crystal  space group  case  functional  remark  result
amorphous SiO2 with 4.1 OH per nm²  -  reaction [C4H10O2Si]H* + MoCl5 → [C4H10O2Si]MoCl4* + HCl at a full inhibitor layer of butyltrihydroxysilane (bound by Si(nBu)(OH)3 + H* → SiC4H11O2* + H2O; 2.8 per nm²), less one molecule per cell,, 1.45 nm² cell, gas at 10 Pa  transition-state theory on r2SCAN+rVV10  not checked against measurements; an unconfirmed saddle; one patch of a glass that a learned potential made; the separated products may be too high; the slab has a lower form; with estimated vibrations  log₁₀ of the net reaction rate per surface site (s⁻¹) at 250 °C, side reactions ignored 2.3; log₁₀ of the net reaction rate per surface site (s⁻¹) at 400 °C, side reactions ignored 1.7; log₁₀ of the net reaction rate per surface site (s⁻¹) at 550 °C, side reactions ignored 1.4
tetragonal (P4mm) BaTiO₃(001) sandwiched between RuO₂-terminated SrRuO₃(001) electrodes under short-circuit conditions  -  17-cation-layer film, BaO termination, SrRuO₃ (cubic perovskite) strained to the film lattice, abrupt monodomain model  TASK on r2SCAN+rVV10 geometries  the same calculation in r2SCAN+rVV10 missed its lab check; sensitive to spin; includes any change in the interface's bonding  electron barrier change ΔΦn upon polarization switching (away from the electrode minus toward it) 0.84 eV
hydrogenated amorphous silicon carbon nitride (SiCN:H) with 39 at.% H (model composition Si₃₆N₂₂C₂₈H₅₄)  -  reaction Si-N + NH3 → Si-NH2 + H-N of one molecule with one Si-N bond, one typical site, r(Si–N) = 1.72 Å, CN of attacked Si = 2 N + 2 C, CN of leaving N = 3 Si, θ(Si–N–Si) = 113°, 121° from the reacting bond  PBE0-D3(BJ) on r2SCAN+rVV10 geometries  the glass is a bond-switching model  computed zone-centre energy gap of the cell prior to the molecule's arrival 5.49 eV; computed Γ-point band gap of the supercell in the pre-reaction complex 5.47 eV
the gas-phase reaction GeCl3(NHEt) → GeCl3 + NHEt  -  -  PBE0-D3(BJ)  not checked against measurements  BDE_298 310.0 kJ/mol; reaction entropy at a temperature of 298 K and a pressure of 1 bar 180 J/(mol K)
amorphous In-Ga-Zn-O (In:Ga:Zn = 1:2:1)  -  Ga atom (bonded to 4 O at 1.82 to 1.86 Å), sample 2, generated by quenching, no defect introduced  r2SCAN  such values missed their lab check; a learned potential made the glass  nuclear quadrupole coupling constant C_Q of ⁷¹Ga -15.1 MHz; asymmetry parameter of the nuclear quadrupole interaction 0.37
bulk SnF4  I4/mmm  etch reaction SnF4(s) + CH4(g) → SnF3(CH3)(g) + HF(g)  r2SCAN+rVV10  -  overall energy of reaction per atom etched 2.44 eV
CH₃CN* + O* -> CH₂CN* + OH* on Co (0001)  -  -  RPBE//rev-vdW-DF2  -  energy barrier measured from the isolated adsorbed reactants 1.40 eV
gaseous tris(dimethylamido)bismuth (Bi(NMe2)3)  -  C atom (bonded to 3 H and N; one of 6 alike), free molecule  HSE06 ΔSCF on r2SCAN+rVV10 geometries  its lab check passed, but lacked some of these elements  binding energy Eb of the carbon 1s level with respect to the vacuum level on a scale anchored to one measured peak 290.78 eV; XPS chemical shift of C 1s vs. C bonded to 4 H in CH₄(g) -0.06 eV
tetragonal (P42/nmc) ZrO2 with Sr on 6.25% of the cation sites and compensating vacancies on 3.12% of the O sites  -  clamped to the polar phase's (001) plane at -2% biaxial strain, in its own lowest orientation, one quasi-random Zr30Sr2O62 cell  HSE06 on r2SCAN+rVV10 geometries  not checked against measurements  computed band gap Eg (counting any defect levels) 5.64 eV
beta-silicon nitride  -  chromium on the silicon site (Cr_{Si}), charge 0, spin 1, about Cs symmetry, nucleus: Si with 4 N at 1.71 to 1.74 Å, 2.94 Å from the atom with the most spin, mean of 4 alike  HSE06  the isotropic part lacks core polarization  A_iso(²⁹Si) -8.03 MHz; anisotropic ²⁹Si hyperfine constant b (A∥ = a + 2b) -0.87 MHz
[Co(C₂H₃N₃)(H₂O)₅]²⁺(aq) + C₂H₃N₃(aq) ⇌ [Co(C₂H₃N₃)₂(H₂O)₄]²⁺(aq) + H₂O  -  ligand, in any protonation state: 1,2,4-triazole  ωB97M-V/C-PCM//B3LYP-D4 with no outer waters  the same calculation in ωB97M-V/SMD missed its lab check  log₁₀ K_bind (25 °C) 1.9
gaseous SiMe3(NHMe)  -  name: trimethyl(methylamino)silane  B2GP-PLYP-D3(BJ)//ωB97X-D3(BJ)  not checked against measurements  vertical IE 8.55 eV; adiabatic IE 8.02 eV
aqueous cleavage of the Si-O bond of Si(OSi(OH)3)2F-OSi(OH)3 (a cluster model of SiO2) by H3PO4  -  with 3 extra explicit water molecules and 1 M etchant, via an associative route  ωB97M-V/SMD//B3LYP-D4  this method missed its lab check  Gibbs free energy barrier at 25 °C (largest rise from the reactants or any preceding minimum) 72.8 kJ/mol; log₁₀(k_TST/s⁻¹) per bond (25 °C, [etchant] = 1 M) 0.0; base-10 logarithm of the second-order rate constant per bond in L/(mol·s) from the Eyring equation at 25 °C and infinite dilution 0.0
monoclinic ScAl₇N₈  Cm, monoclinic  boron on the nitrogen site (B_{N}), ordered alloy, Wyckoff position 2a, coordinated by 4 Al at an average distance of 1.94 Å, chemical potentials referenced to the elemental phases  r2SCAN with HSE06 band edges  not checked against measurements  defect formation enthalpy with the Fermi energy at midgap 6.59 eV; q minimizing the formation energy E_f(q) at EF = Eg/2 above the VBM 0.00 e
the aqueous equilibrium [Ge(H2PO4)(OH)3(H2O)] + H3PO4 ⇌ [Ge(H2PO4)2(OH)2(H2O)] + H2O  -  ligand, in any protonation state: phosphate  r2SCAN-D4/SMD//B3LYP-D4 with 12 explicit outer waters  not checked against measurements, and ωB97M-V/SMD's mean absolute error on binding constants is 1.8 log units; a species may have a lower form  logarithm of the equilibrium constant (log_10 K) at 25 °C 2.4
an isolated pair of neutral Pd and Pb atoms  -  lowest electronic state found, relative to the separate atoms  scalar-relativistic Hartree-Fock  not checked against measurements; lacks spin-orbit coupling, which matters here  interaction potential at an internuclear distance of 1.2 Å 138.6 eV; interaction potential at an internuclear distance of 1.3 Å 90.85 eV; interaction potential at an internuclear distance of 1.4 Å 59.16 eV; interaction potential at an internuclear distance of 1.5 Å 38.34 eV; interaction potential at an internuclear distance of 1.6 Å 24.76 eV; interaction potential at an internuclear distance of 1.8 Å 9.769 eV
InEt3 adsorbed on bare wurtzite ZnO(10-10)  -  coverage 0.75 per nm², intact  HSE06-D3//r2SCAN+rVV10  not checked against measurements; partly dissociated, with a bond stretched by over 18%; at best metastable, as a reacted form is lower in r2SCAN+rVV10  adsorption energy, defined as E(adsorbate/surface) − E(surface) − E(free adsorbate) -2.28 eV
rocksalt-structured MgO  -  (001) thin film, -1% in-plane biaxial strain, I4/mmm, pseudocubic setting with a ≤ b, single domain, clamped cell, 0 K  r2SCAN+rVV10 with PBEsol's Born charges and ε∞  not checked against measurements; r2SCAN+rVV10 misses the rise in permittivity seen in real (Be,Mg)O films  out-of-plane dielectric constant between fields of ±1 MV/cm 10.3; change in out-of-plane polarization from 0 to 1 MV/cm 0.83 μC cm⁻²; electrostatic energy density stored at 1 MV/cm along the film normal 0.41 J/cm³
wurtzite Al0.67Sc0.33N with Hf on 18.8% of the cation sites and compensating vacancies on 6.25% of the cation sites  -  stress-free, one quasi-random Al20Sc16Hf9N48 cell, single domain  r2SCAN+rVV10  this method missed its lab check  piezoelectric modulus d33 138.3 pm/V; piezoelectric modulus d31 -46.2 pm/V; piezoelectric modulus d15 -0.3 pm/V; d33,f with in-plane substrate clamping, along c 40.31 pm/V
amorphous Ta₂O₅ with 4.7 OH/nm²  -  reaction [C2H5O]* + HfCl4 → Cl* + [C2H5O]HfCl3 at a full inhibitor layer of ethanol (bound by EtOH + OH* → C2H5O* + H2O; 4.7 per nm²), 10 Pa gas pressure, 1.27 nm² cell  transition-state theory on HSE06-D3(BJ)//r2SCAN+rVV10  not checked against measurements; in the adsorbed product the ligand only bridges to the surface; one patch of a glass that a learned potential made; the slab has a lower form; with estimated vibrations  Ea,des of the gaseous product at 250 °C (Arrhenius) 1.29 eV; lg(k_des/s⁻¹) for gaseous product desorption, T = 250 °C 6.9
low-density a-InGaZnO₄ (ρ = 5.53 g/cm³)  -  In atom (neighbours O at 2.09, 2.15, 2.16 and 2.16 Å; nearest metal Zn at 2.91 Å; 1.85 Å from the defect) with the most spin in its sphere at an O vacancy (charge +1; the missing O was bonded to 3 In and 1 Zn; nearest metals In at 1.9 Å, Zn at 2.2 Å, In at 2.5 Å, In at 2.8 Å and In at 2.9 Å)  r2SCAN  a learned potential made the glass; this form is never the stable one in HSE06  integrated s spin density within the atom's PAW sphere 0.076 electrons; np↑ − np↓ within the atomic PAW sphere 0.058 electrons; on-site d spin population (PAW sphere) 0.013 electrons
hexagonal rhodium monoboride (RhB)  P6₃/mmc, hexagonal  -  optB88-vdW//rev-vdW-DF2  not checked against measurements  formation free energy at 200 °C including harmonic vibrational contributions -0.370 eV atom⁻¹; formation free energy at 300 °C including harmonic vibrational contributions -0.373 eV atom⁻¹; formation free energy at 400 °C including harmonic vibrational contributions -0.377 eV atom⁻¹
the intermediate in the aqueous cleavage of the Si-O bond of Si(OH)2F-OSi(OH)3 (a cluster model of SiO2) by F⁻  -  3 further explicit waters, etchant at 1 mol/L, associative path; at this point: adduct  ωB97M-V/SMD//B3LYP-D4  -  Si-O Wiberg bond order (bond to the leaving group) 0.67; charge of the central Si in Knizia's intrinsic atomic orbital scheme 1.95 e; intrinsic atomic orbital (IAO) charge of the departing oxygen -1.03 e
the reaction Mo(N(CH3)2)2* + H* → Mo(N(CH3)2)* + HN(CH3)2* on Si-terminated Mo5Si3(110)  -  -  optB88-vdW//rev-vdW-DF2  this method puts whole depositions too far uphill  reaction energy relative to isolated adsorbed species, without coadsorbate interactions 0.29 eV
HF-modified H-Si(111) (originally one H on each top Si, 2.6 HF/nm² added)  -  recoil ejection of H from the surface, individual trajectory of hydrogen recoiling perpendicularly outward from 1.44 Å below the slab's highest atom, initial kinetic energy 3.88 eV, 1 H–Si bond to the surface, 0 K, 1.15 nm² cell  r2SCAN molecular dynamics  -  local magnetic moment in the atomic spheres of the H at 2.07 fs 0.00 Bohr magnetons; local magnetic moment in the atomic spheres of the H at 4.73 fs 0.00 Bohr magnetons; local magnetic moment in the atomic spheres of the H at 8.63 fs 0.32 Bohr magnetons; local magnetic moment in the atomic spheres of the H at 14.07 fs 0.36 Bohr magnetons
bond cleavage in isolated Ni(PF₃)₂⁻ giving Ni(PF₃)⁻ + PF₃  -  -  ωB97M-V//ωB97X-D3(BJ)  not checked against measurements; the double hybrid and the other functionals disagree  ΔE_diss(0 K) 1.71 eV
Sr/Mo co-doped tetragonal ZrO₂ (P42/nmc) with 3.12% Sr and 3.12% Mo on the cation sites  -  fully relaxed, single Zr₃₀SrMoO₆₄ SQS  r2SCAN+rVV10  -  calculated density 6.027 g/cc; effective frequency of the polar phonons 228 cm^-1
vacancy left by removing one Hf atom from the Hf/Si-terminated (101) surface of CuAl₂-type Hf₂Si  -  bulk-truncated surface, most stable termination  RPBE  the same calculation in r2SCAN missed its lab check on pure metals' adatoms; this ideal face wouldn't be stable in equilibrium; the path runs obliquely to this direction  migration energy along [-1-11] 2.38 eV; Q∥ (E_f + Em) for diffusion parallel to [-1-11], stoichiometric crystal at 300 °C 2.91 eV; diffusion barrier Em perpendicular to [-1-11] 2.38 eV; sum of formation and migration energies for diffusion across [-1-11], stoichiometric composition at 300 °C 2.91 eV
Ce-doped monoclinic HfO₂ (P21/c) with 6.25% of cation sites substituted  -  epitaxial constraint: polar phase (111), biaxial strain -2%, orientation of lowest energy for this phase, 1 SQS, Hf₃₀Ce₂O₆₄  r2SCAN+rVV10  the monoclinic phase is strongly distorted  calculated density 10.007 g/cc; effective frequency of the polar phonons 293 cm^-1
the aqueous reaction HF + InCl2(NH2)(H2O) → NH3 + InFCl2(H2O)  -  undissociated molecules at 1 mol/L in pure water, no explicit solvent  PBE0-D3(BJ)/SMD//B3LYP-D4  checked against only a few measurements; the continuum hydrates HF too weakly  Gibbs free energy change for the reaction at 25 °C 12.6 kJ/mol
dissociative electron ionisation of an isolated ZrO₂ molecule into ZrO⁺, atomic oxygen and 2 outgoing electrons  -  -  ωB97M-V//ωB97X-D3(BJ)  not checked against measurements  0 K thermochemical threshold energy 13.07 eV
Ga/Nb co-doped tetragonal HfO₂ (P42/nmc) with 12.5% Ga and 12.5% Nb on the cation sites  -  fully relaxed, single Hf₂₄Ga₄Nb₄O₆₄ SQS  PBEsol  not checked against measurements; the tetragonal cell is distorted, and is tetragonal only on average  computed band gap Eg (counting any defect levels) 3.07 eV